* gas-phase reaction Ir(mmp)3 → Ir(mmp)2 + mmp, mmp: 1-methoxy-2-methyl-2-propoxo: PBE0-D3(BJ) minimum Ir-O distance to the leaving ligand in the reactant 2.041 Å, longest Ir-O(leaving ligand) distance in the reactant geometry 2.137 Å, total Wiberg-Mayer bond index to the leaving ligand 0.73, QTAIM charge of the leaving ligand in the reactant -0.55 e, vertical electronic dissociation energy (unrelaxed fragments) 469 kJ mol⁻¹